Computed values

| Compound | Functional | Remark | Harmonic heat capacity (500 K) [J/(g K)] | Harmonic heat capacity (600 K) [J/(g K)] |
|---|---|---|---|---|
| amorphous Ge49Te51 | r2SCAN+rVV10 | a learned potential made the glass | 0.245 | 0.246 |